First-principles data

With GGA-PBEsol, we obtain for Cu2HgSe4Si [I-42m] (-3% equibiaxial strain in (001)) (remark: doubtful: the gap is so narrow that the bands may be crossed or inverted) a theoretical direct gap E_g,dir of 0.082 eV.
Calculations on Ag2BaSnTe4 [I222] with GGA-PBEsol yield a formation energy from the elements of -0.5 eV atom⁻¹.